Simulation summary

We ran r²SCAN+rVV10 on the band of the O-H stretch of hydrogen-bonded OH bonded to Si (the 2nd highest in wavenumber of 3 such; one mode per cell) at the reacting site after the step O-H* + Hf(NEtMe)4 → O-Hf(NEtMe)3* + HNEtMe on amorphous SiO2 with a surface OH density of 4.1 nm⁻² (1.5 nm² surface cell) (remark: such values missed their lab check in r2SCAN+rVV10; one small patch, and a learned potential made the glass; the product may have lower forms; rough for a hydrogen-bonded group) and found that its anharmonic vibrational frequency in the Morse approximation is 3078 cm^-1. We ran r²SCAN+rVV10 on the band of the symmetric N-H stretch of hydrogen-bonded NH2 bonded to Hf and Si (one mode per cell) at the reacting site after the step N-H* + Hf(OMe)4 → N-Hf(OMe)3* + MeOH on β-Si3N4(0001) with 6.0 NH2 and 6.0 NH per nm² (1.5 nm² cell) (remark: such values missed their lab check in r2SCAN+rVV10; the product may have lower forms; rough for a hydrogen-bonded group) and found that its anharmonic vibrational frequency in the Morse approximation is 3236 cm^-1.